Calculated properties

Q: What does r2SCAN give for Cu diffusion in fcc Au (bulk) (remark: this method missed its lab check)?
A: The energy of the substitutional Cu above the most stable state of Cu there is 0.00 eV and the energy of the pair of substitutional Cu and a vacancy on Au sites above the most stable state of Cu there is 0.42 eV.